DFT results

Compound & Symmetry & Theory & Result \\
\hline
mercury thioindate thiospinel & - & r2SCAN meta-GGA & largest eigenvalue of κ$_{lat}$ (r2SCAN, phonon BTE, T = 300 K) 1.63 W/m-K \\
RuSb$_3$O$_7$ & C2, #5 & HSE06 hybrid DFT & calculated E$_g$ 0.8 eV \\